First-principles data

Compound  Case  Functional  Remark  Result
MgO  (Hᵢ–Hᵢ) defect complex, charge 0, atom: Mg with 6 O at 1.92 to 2.14 Å, 2.6 Å from the defect  HSE06 ΔSCF on r2SCAN geometries  such values missed their lab check, which had only other elements; the frozen core may make Mg's shifts 10 to 20% too large  Mg 2p core-level shift relative to the perfect crystal -0.24 eV
gas-phase reaction Ag(guan) → Ag + guan  guan: N,N'-diisopropyl-2-dimethylamidoguanidinato  ωB97M(2)//PBE0-D3(BJ)  not checked against measurements  bond-breaking enthalpy at 298 K 199.9 kJ/mol
gas-phase bond fission of MoO₂Cl(NH₂) yielding MoOCl(NH₂) + O  -  ωB97M-V//ωB97X-D3(BJ)  not checked against measurements; unsure, as CCSD(T) disagrees; a ground state's spin is unsure  dissociation energy at 0 K 6.17 eV
zinc–oxygen bond breaking in Zn(OH)(H₂O)₂–OSn(OH)₃ on reaction with HCl in water (cluster model of an oxide of indium, gallium, zinc or tin, for example IGZO or ITO)  3 extra explicit H2O, [preassociated etchant] = 1 M, via initial coordination of the entering group to the metal  r2SCAN-D4/SMD//B3LYP-D4  this method missed its lab check; the metal has fewer neighbors than in many solids, so may react far more easily than its film; the metal may hold too few waters; ωB97M-V's barriers on metals are below measured ones; forms with a further bridge, which can be much lower, were left out  Gibbs energy of activation at 25 °C taken as the largest increase from the reactants or any preceding minimum 21.9 kJ/mol; base-10 logarithm of the per-bond Eyring rate in s⁻¹ at 25 °C and a pre-associated etchant concentration of 1 mol L⁻¹ 9.0